Calculated properties

Task: estimate the r2SCAN result for the 11 O atoms (those within 4 Å of the defect) at an O vacancy (charge +2; the missing O was bonded to 4 Zn; nearest metals Zn at 2.4 Å, Zn at 2.8 Å, Zn at 3.0 Å, Zn at 3.1 Å and Ga at 3.6 Å) in amorphous In-Ga-Zn oxide (In:Ga:Zn = 1:3:6) (remark: not checked against measurements; a learned potential made the glass; includes a lasting rearrangement of the glass; without the cell's charged background, about 0.2 eV higher per unit of positive charge).
Answer: mean initial-state O 1s binding-energy shift (relative to the same atoms without the defect) 0.16 eV

Q: What does r2SCAN give for the 17 non-hydroxyl O atoms (those within 4 Å of the defect) at an O vacancy holding two H (charge +2; as one H on metal and a hydroxyl; the missing O was bonded to 1 In, 1 Ga and 2 Zn; nearest metals Zn at 1.9 Å, Zn at 2.0 Å, Ga at 2.2 Å, In at 2.4 Å and Ga at 3.5 Å) in amorphous indium gallium zinc oxide with an atomic ratio of In:Ga:Zn = 1:4:1 (remark: not checked against measurements; a learned potential made the glass; the structure isn't a minimum in HSE06; without the cell's charged background, about 0.2 eV higher per unit of positive charge)?
A: The mean initial-state O 1s binding-energy shift (relative to the same atoms without the defect) is 0.07 eV.

Q: What does r2SCAN give for the 12 non-hydroxyl O atoms (those within 4 Å of the defect) at interstitial H (charge +1; as a hydroxyl; nearest metals Ga at 2.4 Å, Ga at 2.5 Å, Ga at 3.0 Å, Ga at 3.1 Å and Ga at 3.2 Å) in Ga2O3 (amorphous) (remark: not checked against measurements; a learned potential made the glass; without the cell's charged background, about 0.2 eV higher per unit of positive charge)?
A: The mean initial-state O 1s binding-energy shift (relative to the same atoms without the defect) is 0.17 eV.

Q: What does r2SCAN give for the 10 non-hydroxyl O atoms (those within 4 Å of the defect) at interstitial H (charge -1; as a hydroxyl; nearest metals Ga at 2.4 Å, Zn at 2.5 Å, Zn at 2.5 Å, Zn at 2.7 Å and Zn at 2.7 Å) in amorphous gallium-zinc oxide (1:2 Ga:Zn) (remark: not checked against measurements; a learned potential made the glass; metals trap two of the electrons, and in HSE06 such forms are almost never as stable as charge +1; includes a lasting rearrangement of the glass; without the cell's charged background, about 0.2 eV higher per unit of positive charge)?
A: The mean initial-state O 1s binding-energy shift (relative to the same atoms without the defect) is 0.11 eV.

Task: estimate the r2SCAN result for the 13 O atoms (those within 4 Å of the defect) at an O vacancy (charge +2; the missing O was bonded to 2 Ga and 1 Zn; nearest metals Ga at 1.9 Å, Ga at 2.2 Å, Zn at 2.5 Å, Ga at 3.4 Å and Ga at 3.5 Å) in amorphous Ga-Zn oxide (Ga:Zn = 2:1) (remark: not checked against measurements; a learned potential made the glass; without the cell's charged background, about 0.2 eV higher per unit of positive charge).
Answer: mean initial-state O 1s binding-energy shift (relative to the same atoms without the defect) 0.19 eV

Q: What does r2SCAN give for the 12 O atoms (those within 4 Å of the defect) at an O vacancy (charge 0; the missing O was bonded to 2 Ga and 1 Zn; nearest metals Ga at 1.2 Å, Ga at 1.7 Å, Zn at 2.7 Å, Ga at 3.1 Å and Zn at 3.3 Å) in amorphous Ga-Zn oxide (Ga:Zn = 1:1) (remark: not checked against measurements; a learned potential made the glass)?
A: The mean initial-state O 1s binding-energy shift (relative to the same atoms without the defect) is -0.08 eV.

Q: What does r2SCAN give for the 14 O atoms (those within 4 Å of the defect) at an O vacancy holding one H (charge -1; as H on metal; the missing O was bonded to 3 In; nearest metals In at 1.7 Å, In at 1.7 Å, In at 2.2 Å, Zn at 3.1 Å and Zn at 3.3 Å) in reduced-density amorphous InGaZnO4 (ρ = 4.75 g cm⁻³) (remark: not checked against measurements; a learned potential made the glass; it may ionize in a larger cell; metals trap two of the electrons, and in HSE06 such forms are almost never as stable as charge +1; without the cell's charged background, about 0.2 eV higher per unit of positive charge)?
A: The mean initial-state O 1s binding-energy shift (relative to the same atoms without the defect) is -0.07 eV.

Task: estimate the r2SCAN result for the 12 non-hydroxyl O atoms (those within 4 Å of the defect) at interstitial H (charge +1; as a hydroxyl; nearest metals Ga at 2.3 Å, Ga at 2.5 Å, Zn at 2.6 Å, Ga at 2.6 Å and Zn at 3.1 Å) in amorphous gallium-zinc oxide (5:1 Ga:Zn) (remark: not checked against measurements; a learned potential made the glass; without the cell's charged background, about 0.2 eV higher per unit of positive charge).
Answer: mean initial-state O 1s binding-energy shift (relative to the same atoms without the defect) 0.15 eV